DFT results

1. amorphous SiO2 with 4.1 OH per nm², reaction O-H* + MoCl5 → O-MoCl4* + HCl at a full inhibitor layer of (3-aminopropyl)triethoxysilane (bound by APTES + H* → SiC7H18NO2* + C2H6O; 1.4 per nm²), 1.45 nm² cell, gas at 10 Pa: transition-state theory on rev-vdW-DF2//r2SCAN+rVV10 (remark: not checked against measurements; an unconfirmed saddle; one patch of a glass that a learned potential made; the slab has a lower form; with estimated vibrations) log10 of the rate constant of the reaction from the adsorbed state in s⁻¹ (400 °C) 5.0
2. TiN (100), bare, reaction HBpin → B(pin)* + H* (HBpin = pinacolborane), 1.16 nm² periodic slab, gas held at 10 Pa: transition-state theory on optB88-vdW//r2SCAN+rVV10 (remark: r2SCAN+rVV10 missed its lab check on sticking probabilities; with estimated vibrations) log10 of the rate constant of the reaction from the adsorbed state in s⁻¹ (250 °C) 1.9
3. amorphous HfO$_{2}$ surface with an OH density of 6.7 nm⁻², reaction MoO2Cl2 → MoO2Cl* + Cl* at a full inhibitor layer of aniline (bound by aniline + OH* → C6H6N* + H2O; 4.2 per nm²), 1.19 nm² periodic slab, gas held at 10 Pa: transition-state theory on rev-vdW-DF2//r2SCAN+rVV10 (remark: not checked against measurements; an unconfirmed saddle; one patch of a glass that a learned potential made; with estimated vibrations) log10 of the rate constant of the reaction from the adsorbed state in s⁻¹ (400 °C) 1.1
4. clean (0001) facet of Ru, reaction HfCp(OMe)3 → Hf(C5H5)(OMe)2* + OMe* (HfCp(OMe)3 = (cyclopentadienyl)trimethoxohafnium) at a full inhibitor layer of butanethiol (bound by BuSH → C4H9S* + ½ H2; 5.7 per nm²), less one molecule per cell,, 1.57 nm² periodic slab, gas held at 10 Pa: transition-state theory on rev-vdW-DF2//r2SCAN+rVV10 (remark: not checked against measurements; from a constrained structure, not a true saddle; with estimated vibrations) log10 of the rate constant of the reaction from the adsorbed state in s⁻¹ (250 °C) -25.9
5. clean (111) facet of Cu, reaction Et2S → C2H5S* + C2H5* (Et2S = diethyl sulfide), 0.88 nm² periodic slab, gas held at 10 Pa: transition-state theory on optB88-vdW//r2SCAN+rVV10 (remark: r2SCAN+rVV10 missed its lab check on sticking probabilities; a structure isn't fully relaxed; with estimated vibrations) log10 of the rate constant of the reaction from the adsorbed state in s⁻¹ (250 °C) 0.2
6. β-Si3N4(0001) with 6.0 OH and 6.0 NH per nm², reaction N-H* + Hf(NMe2)4 → N-Hf(NMe2)3* + HNMe2 (Hf(NMe2)4 = tetrakis(dimethylamido)hafnium) at a full inhibitor layer of bis(dimethylamino)dimethylsilane (bound by SiMe2(NMe2)2 + H* → SiC4H12N* + C2H7N; 2.0 per nm²), 1.50 nm² cell, gas at 10 Pa: transition-state theory on HSE06-D3(BJ)//r2SCAN+rVV10 (remark: not checked against measurements; a surface atom is drawn up, over an unknown barrier; from a constrained structure, not a true saddle; other bonds change too; the slab has a lower form; with estimated vibrations) log10 of the rate constant of the reaction from the adsorbed state in s⁻¹ (250 °C) -39.4
7. native oxide of molybdenum, modeled as amorphous MoO$_{3}$ with 4.1 OH per nm², reaction O-H* + Hf(MeCp)2Me(OMe) → O-Hf(MeCp)2(OMe)* + CH4 (Hf(MeCp)2Me(OMe) = methoxo(methyl)bis(methylcyclopentadienyl)hafnium), 1.46 nm² periodic slab, gas held at 10 Pa: transition-state theory on rev-vdW-DF2//r2SCAN+rVV10 (remark: this method missed its lab check on sticking probabilities; a lower, reacted state exists; an electron probably moves on adsorption; an upper limit; from a constrained structure, not a true saddle; one patch of a glass that a learned potential made; with estimated vibrations) log10 of the rate constant of the reaction from the adsorbed state in s⁻¹ (250 °C) 4.1
8. amorphous Al$_{2}$O$_{3}$ surface with an OH density of 7.2 nm⁻², reaction InMe3 → InMe2* + Me* (InMe3 = trimethylindium), 1.11 nm² periodic slab, gas held at 10 Pa: transition-state theory on ωB97M-V//r2SCAN+rVV10 (remark: r2SCAN+rVV10 missed its lab check on sticking probabilities; includes a surface proton's move; one patch of a glass that a learned potential made; the slab has a lower form; with estimated vibrations) log10 of the rate constant of the reaction from the adsorbed state in s⁻¹ (250 °C) 8.2
9. hydroxylated monoclinic ZrO$_{2}$(-111) with 4.5 bridging OH nm⁻², reaction O-H* + Hf(NMe2)4 → O-Hf(NMe2)3* + HNMe2 (Hf(NMe2)4 = tetrakis(dimethylamido)hafnium) at a full inhibitor layer of bis(dimethylamino)dimethylsilane (bound by SiMe2(NMe2)2 + H* → SiC4H12N* + C2H7N; 2.3 per nm²), 1.33 nm² periodic slab, gas held at 10 Pa: transition-state theory on optB88-vdW//r2SCAN+rVV10 (remark: not checked against measurements; from a constrained structure, not a true saddle; the reference layer relaxed to a lower form; with estimated vibrations) log10 of the rate constant of the reaction from the adsorbed state in s⁻¹ (250 °C) -46.5
10. H/Si(110) (1 H on each first-layer Si), reaction Si-H* + PH2(tBu) → Si-PH2* + isobutane (PH2(tBu) = (tert-butyl)phosphine), 1.25 nm² periodic slab, gas held at 10 Pa: transition-state theory on rev-vdW-DF2//r2SCAN+rVV10 (remark: this method missed its lab check on sticking probabilities; from a constrained structure, not a true saddle; with estimated vibrations) log10 of the rate constant of the reaction from the adsorbed state in s⁻¹ (250 °C) -19.7
11. clean (110) facet of W, reaction Hf(OiPr)4 → C12H27HfO4* + H* (by C-H scission; Hf(OiPr)4 = tetraisopropoxohafnium) at a full inhibitor layer of aniline (bound by aniline → C6H6N* + ½ H2; 2.0 per nm²), 1.48 nm² periodic slab, gas held at 10 Pa: transition-state theory on rev-vdW-DF2//r2SCAN+rVV10 (remark: not checked against measurements; with estimated vibrations) log10 of the rate constant of the reaction from the adsorbed state in s⁻¹ (250 °C) -0.4
12. amorphous WO3 with 4.1 OH per nm² (a model of tungsten's native oxide), reaction O-[C3H9Si]* + Ru(EtCp)2 → O-Ru(EtCp)* + [C3H9Si]EtCp (Ru(EtCp)2 = bis(ethylcyclopentadienyl)ruthenium) at a full inhibitor layer of (dimethylamino)trimethylsilane (bound by SiMe3(NMe2) + H* → SiC3H9* + C2H7N; 2.7 per nm²), less one molecule per cell,, 1.46 nm² cell, gas at 10 Pa: transition-state theory on rev-vdW-DF2//r2SCAN+rVV10 (remark: not checked against measurements; from a constrained structure, not a true saddle; one patch of a glass that a learned potential made; with estimated vibrations) log10 of the rate constant of the reaction from the adsorbed state in s⁻¹ (250 °C) -41.2